Computed values

According to LDA, KNaS (P63/mmc) (remark: doubtful: it relaxed to a cell whose proportions differ from the given one's by over 8%) has an effective mass of electrons of 0.26 mₑ.
At the PBEsol level, trigonal CsGeSbBr$_6$ (P312) shows a K$_0$ of 12 GPa.